DFT results

r2SCAN+rVV10 run on Sb3 cluster on freestanding monolayer MoS₂ with one in 16 top S atoms missing, most stable structure that is 3D or stands on the surface finished: shortest Sb-Sb bond length in the cluster = 2.68 Å, shortest distance to a surface S atom = 2.56 Å, Q_Bader of the cluster = 0.39 e, Hirshfeld-partitioned net spin moment on the supported cluster = 0.6 Bohr magnetons, cluster–substrate binding energy excluding the relaxation of the detached cluster (positive = bound) = 3.25 eV
r2SCAN+rVV10 run on supported Sb_3 cluster on a single layer of WSe₂, most stable structure that is 3D or stands on the surface finished: shortest Sb-Sb bond length in the cluster = 2.71 Å, shortest distance to a surface Se atom = 3.73 Å, Q_Bader of the cluster = 0.05 e, Hirshfeld-partitioned net spin moment on the supported cluster = 0.9 Bohr magnetons, cluster–substrate binding energy excluding the relaxation of the detached cluster (positive = bound) = 0.41 eV
r2SCAN+rVV10 run on supported Sb_5 cluster on a single layer of WS₂, lowest-energy structure lying parallel to the surface finished: shortest Sb-Sb bond length in the cluster = 2.67 Å, shortest distance to a surface S atom = 3.54 Å, Q_Bader of the cluster = 0.15 e, Hirshfeld-partitioned net spin moment on the supported cluster = 0.9 Bohr magnetons, cluster–substrate binding energy excluding the relaxation of the detached cluster (positive = bound) = 0.87 eV
DFT-PBEsol run on a 4-atom Sb cluster on bare cubic TaN(100), distorted, lowest flat-lying form (remark: a soft, vacancy-free slab, unlike the real crystal) finished: shortest Sb-Sb bond length in the cluster = 2.90 Å, shortest distance to a surface Ta atom = 2.91 Å, Q_Bader of the cluster = -0.87 e, Hirshfeld-partitioned net spin moment on the supported cluster = 0.0 Bohr magnetons, cluster–substrate binding energy excluding the relaxation of the detached cluster (positive = bound) = 6.45 eV
r2SCAN+rVV10 run on Sb4/Mo(110), lowest-energy structure lying parallel to the surface finished: shortest Sb-Sb bond length in the cluster = 3.09 Å, shortest distance to a surface Mo atom = 2.69 Å, Q_Bader of the cluster = -1.07 e, Hirshfeld-partitioned net spin moment on the supported cluster = 0.0 Bohr magnetons, cluster–substrate binding energy excluding the relaxation of the detached cluster (positive = bound) = 13.84 eV
r2SCAN+rVV10 run on GaN(101̄0)-supported Sb_6 cluster (bare support), lowest-energy structure lying parallel to the surface (remark: the flat form isn't level) finished: shortest Sb-Sb bond length in the cluster = 2.81 Å, shortest distance to a surface N atom = 2.12 Å, Q_Bader of the cluster = 1.16 e, Hirshfeld-partitioned net spin moment on the supported cluster = 0.0 Bohr magnetons, cluster–substrate binding energy excluding the relaxation of the detached cluster (positive = bound) = 9.86 eV
DFT-PBEsol run on 5-atom Sb cluster on clean W₂N(001) in the tetragonal β-Mo₂N structure type, most stable structure that is 3D or stands on the surface (remark: the surface is metastable, as it has a lower form) finished: shortest Sb-Sb bond length in the cluster = 2.85 Å, shortest distance to a surface N atom = 2.51 Å, Q_Bader of the cluster = -0.50 e, Hirshfeld-partitioned net spin moment on the supported cluster = 0.0 Bohr magnetons, cluster–substrate binding energy excluding the relaxation of the detached cluster (positive = bound) = 10.71 eV